With phonons alone in PBEsol, at 300 K, we obtain for Hf2InC MAX phase (P63/mmc) a mean free path of electrons at 300 K of 16.8 nm.
With phonons alone in PBEsol, at 300 K, we obtain for cubic SnLa3N (Pm-3m) a mean free path of electrons at 300 K of 4.0 nm.